Ge(100) 2×1 with both atoms of every dimer bearing one I, etch step (*Ge)2(*GeI)GeI + H2O(g) → (*Ge)2GeI(OH) + *GeHI (H2O breaking the Ge-Ge dimer bond), surface unit cell of 1.28 nm² by r2SCAN+rVV10 => Ge-O distance at the transition state (a bond that the reaction forms) 1.88 Å, Ge-H distance at the transition state (a bond that the reaction forms) 1.70 Å, O-H distance at the transition state (a bond that the reaction breaks) 1.25 Å, Ge-Ge distance at the transition state (a bond that the reaction breaks) 3.63 Å, lower bound on the transition state's imaginary frequency 779 cm-1